First-principles data

Q: What does DFT (r2SCAN) give for Al$_5$Ni$_2$Co$_2$Mn in No. 166?
A: The maximum on-site magnetic moment is 3.24 μB, the volume magnetization μ$_{0M}$ is 0.00 T, the magnitude of the spin polarisation P at the Fermi energy is 0.00 % and the ferromagnetic stabilization energy relative to the lowest competing magnetic order is -16 meV per magnetic atom.

Q: What does r2SCAN+rVV10 give for Hg$_{10}$GdLiSe$_4$S$_8$ in No. 1 (remark: the magnetic order is undecided)?
A: The maximum on-site magnetic moment is 6.96 μB, the volume magnetization μ$_{0M}$ is 0.13 T and the ferromagnetic stabilization energy relative to the lowest competing magnetic order is 0.0 meV per magnetic atom.

Task: estimate the r2SCAN+U+rVV10 result for CuGa2Si4O12 in C2 (remark: the magnetic order is undecided).
Answer: maximum on-site magnetic moment 0.69 μB, volume magnetization μ$_{0M}$ 0.05 T and ferromagnetic stabilization energy relative to the lowest competing magnetic order 0.0 meV per magnetic atom

Task: estimate the DFT (r2SCAN) result for Ir$_3$FeLa$_2$ in No. 166.
Answer: maximum on-site magnetic moment 3.02 μB, volume magnetization μ$_{0M}$ 0.00 T, magnitude of the spin polarisation P at the Fermi energy 0.00 % and ferromagnetic stabilization energy relative to the lowest competing magnetic order -11 meV per magnetic atom

Task: estimate the r2SCAN+U result for MnCuCaO$_4$ in No. 26.
Answer: maximum on-site magnetic moment 2.73 μB, volume magnetization μ$_{0M}$ 0.32 T and ferromagnetic stabilization energy relative to the lowest competing magnetic order -37 meV per magnetic atom

Task: estimate the r2SCAN+rVV10 result for Nb$_3$NiF$_{18}$ in No. 165.
Answer: maximum on-site magnetic moment 0.88 μB, volume magnetization μ$_{0M}$ 0.04 T and ferromagnetic stabilization energy relative to the lowest competing magnetic order 76 meV per magnetic atom

Q: What does DFT (r2SCAN) give for RhCoGe$_2$ in No. 4?
A: The maximum on-site magnetic moment is 1.09 μB, the volume magnetization μ$_{0M}$ is 0.00 T and the ferromagnetic stabilization energy relative to the lowest competing magnetic order is -33 meV per magnetic atom.

Q: What does DFT (r2SCAN) give for Ir$_{12}$Co$_{12}$Mn$_2$B in No. 143 (remark: the magnetic order is undecided)?
A: The maximum on-site magnetic moment is 3.64 μB, the volume magnetization μ$_{0M}$ is 0.95 T, the magnitude of the spin polarisation P at the Fermi energy is 42 % and the ferromagnetic stabilization energy relative to the lowest competing magnetic order is -42 meV per magnetic atom.